Simulation summary

With DFT-HSE06, we obtain for beta-RbCrCl₃ (remark: not the ground state) a shortest interatomic distance d_min of 2.372 Å.